o-HfO$_{2}$ [Pca2$_{1}$, no. 29], N-vacancy pair (N$_{\mathrm{O}}$–V$_{\mathrm{O}}$), charge 0, spin 1/2, on the O site with 3 Hf at a mean 2.10 Å and the O site with 4 Hf at a mean 2.18 Å, about C1 symmetry, nucleus: Hf with 6 O at 2.10 to 2.21 Å, with the most spin by DFT-HSE06 (remark: hardly checked against measurements for such a metal; the electron may be partly the host's own; the orbital term is left out, and may be large; the isotropic part lacks core polarization) => isotropic hyperfine coupling constant of ¹⁷⁷Hf 239 MHz, dipolar ¹⁷⁷Hf hyperfine coupling constant T (A∥ = a$_{iso}$ + 2T) 15.0 MHz
S-doped InAs (F-43m, 2.8×10²⁰ cm⁻³, 1.56% of As sites substituted), neutral dopant repeated periodically, cell clamped at the dopant-free r2SCAN+rVV10 lattice, SO coupling ignored by LAK on r2SCAN geometries (remark: not checked against measurements; the sampled k-points may miss some valleys) => E$_{F}$ relative to the CB edge (undoped host, equal number of excess electrons, jellium countercharge) 1.072 eV
CH3C(C)C(CH2)CH3 adsorbed on Ru(10-15) by optB88-vdW//rev-vdW-DF2 (remark: the same calculation in rev-vdW-DF2 missed its lab check) => ΔE$_{f}$ [CH$_{4}$(g)/H$_{2}$(g) reference] 3.45 eV
Sr in place of Zr at the 180° domain wall on (010) in polar orthorhombic (Pca21) ZrO2, with the tetragonal pattern kept and the polar layers in register, charge -2, defect at (0, 0, 0) of the non-polar parent's cell, one defect per 54 Å² of wall by HSE06 on r2SCAN+rVV10 geometries (remark: not checked against measurements; the periodic cell distorts the wall's potential step; uncorrected for its images' field, which can attract the wall) => magnitude of the energy change of the defect from one domain to the other 0.001 eV